DFT results

According to r²SCAN, bcc columbium (111) (17.9 Å thick) (remark: doubtful) has a density of states N(E) averaged over approximately EF ± 0.2 eV of 1.299 states/eV per atom. According to GGA-PBE, Fe2RhCo (001) (Cmcm) (6.2 Å thick) has a density of states N(E) averaged over approximately EF ± 0.2 eV of 0.730 states/eV per atom, a spin polarisation in the vicinity of the Fermi level of -67.45 % and a max. atomic spin moment ms of 3.057 Bohr magnetons. At the r²SCAN+rVV10 level, a (010) surface slab of NbWMo (thickness t ≈ 9 Å (ordered-cell indices)) shows a density of states N(E) averaged over approximately EF ± 0.2 eV of 0.794 states/eV per atom. At the RPBE level, a (110) film of HfZrZn (about 9 Å thick) shows a density of states N(E) averaged over approximately EF ± 0.2 eV of 1.048 states/eV per atom. According to DFT-LDA, the (100) surface of Nb2WMo2 (C2/m) (13.0 Å film) has a density of states N(E) averaged over approximately EF ± 0.2 eV of 0.650 states/eV per atom. At the PW91 level, a sheet of PbSi3C3Sn (P3m1) (1 layer) (remark: doubtful: the k-mesh, or the interpolation on it, may be too coarse) shows a density of states N(E) averaged over approximately EF ± 0.2 eV of 0.228 states/eV per atom. At the GGA-PBE level, hexagonal close-packed lanthanum metal (10-10) (9.5 Å thick) shows a density of states N(E) averaged over approximately EF ± 0.2 eV of 1.879 states/eV per atom. According to PBE+rVV10L, a nanosheet of TaWS4 (Pmma) (thickness of 2 layers) has a density of states N(E) averaged over approximately EF ± 0.2 eV of 0.436 states/eV per atom. At the DFT-LDA level, TaSiAs (100) (P4/nmm) (7.0 Å thick) shows a density of states N(E) averaged over approximately EF ± 0.2 eV of 0.630 states/eV per atom. At the AM05 level, CuAu-type NaBi (110) (9.6 Å thick) (remark: doubtful) shows a density of states N(E) averaged over approximately EF ± 0.2 eV of 0.391 states/eV per atom. At the LDA (VWN) level, PdAl2 (111) (Fm-3m) (6.9 Å thick) shows a density of states N(E) averaged over approximately EF ± 0.2 eV of 0.458 states/eV per atom. At the GGA-PBEsol level, ordered InP0.5As0.5 (11-20) (R-3m) (9.8 Å thick) shows a density of states N(E) averaged over approximately EF ± 0.2 eV of 0.549 states/eV per atom.